Simulation summary

According to r²SCAN+U, Ba₄Ti₆Si₄O₂₅ in C2/m, #12 has an E_form of -3.2 eV atom⁻¹.
At the r²SCAN+rVV10 level, Pd₃Se₈ in R3̄, #148 shows an E_form of -0.2 eV atom⁻¹.